Computed values

Compound	Symmetry	System	Method	Surface energy σ [J m⁻²]
Mg$_{3}$Ga$_{2}$Sb$_{2}$TeSe$_{2}$(100) slab	Imm2	-	r²SCAN+rVV10	0.6
Ga$_{4}$NbO$_{8}$(11-2) slab	C2/m	-	r2SCAN meta-GGA	1.0
Na3AgTe2	Ibam	(141) surface	r²SCAN+rVV10	0.4
Ni2Be6Si	I41/amd	(101) surface, no spin	r2SCAN meta-GGA	2.1